DFT results

## intermetallic CrPt6Au (P4/mmm, #123), moments aligned ferromagnetically
r2SCAN results
volume: 15.3 Å³/atom

## intermetallic CaLaZn (I4mm, #107), uniaxial [100] strain of -1.6%
r2SCAN results
volume: 30.4 Å³/atom

## mercury zinc telluride (HgZn2Te3) (Imm2, #44)
PBEsol results
volume: 30.0 Å³/atom

## C7H8N4Te (P2_1, #4), -1% (010) biaxial strain
HSE06+D3 results
volume: 11.1 Å³/atom